First-principles data

According to r2SCAN+rVV10, the reaction PH3(g) + Cl* → PH2* + HCl(g) (exchange with a surface group; the two bonds swap partners) at a surface Si atom on Cl-covered Si(001)-2×1 (2.36 nm² cell) has a formed P-Si bond length in the final state (FS) of 2.26 Å.